Simulation summary

crystal  system  theory  Zn–O(ligand phosphoryl) bond distance (mean) [Å]  Zn–water bond distance (avg.) [Å]  number of hydrogen bonds donated to outer-sphere water molecules  number of H-bonds accepted by the solute from the outer waters
[Zn(C<sub>2</sub>H<sub>6</sub>O<sub>7</sub>P<sub>2</sub>)(H<sub>2</sub>O)<sub>4</sub>] in aqueous solution  octahedral, singlet, ligand bound by 2 phosphoryl O, protonated at alcohol O and phosphoryl O ×2; ligand, in any protonation state: 1-hydroxyethane-1,1-diphosphonate  B3LYP-D4/C-PCM with 12 explicit outer waters  2.095  2.156  7  8